First-principles data

CdMgTe2 in P4/mmm, -1.5% uniaxial deformation along [001]
functional: DFT-r2SCAN
cell volume per atom: 27.2 Å³ per atom

Al2Ga3InN6 in P-4m2
functional: MACE-MPA-0 (machine-learned potential)
cell volume per atom: 11.9 Å³ per atom